| compound | space group | system | method | atomic volume [Å^3/atom] |
|---|---|---|---|---|
| KLuSe2 | P-3m1, no. 164 | -1% biaxial strain in the (10-10) plane | PBEsol | 27 |
| ZrSnO4 | P21/c | - | TM | 13 |